Formula & Symmetry & Case & Method & Result \\
\hline
monoclinic InAl$_{5}$ & C2/m, monoclinic & - & DFT-PBE & atomic volume 18.4 Å³/atom \\
thortveitite-type Mg$_{2}$As$_{2}$O$_{7}$ & C2/m, monoclinic & (110) slab, 10.2 Å film & DFT (r2SCAN) & electron affinity χ 3.87 eV \\
monoclinic Ga$_{3}$SeS$_{2}$ & C2/m, monoclinic & isolated sheet, 2 layers & HSE06@PBE & calculated minimum vertical band gap 2.627 eV \\
ZnBi2Se4 & R-3m & sheet, 2 layers & PBE+D3(BJ) & mean NN distance 2.775 angstrom; out-of-plane distance between the outermost atoms 22.58 angstrom; average layer-to-layer distance 12.59 angstrom \\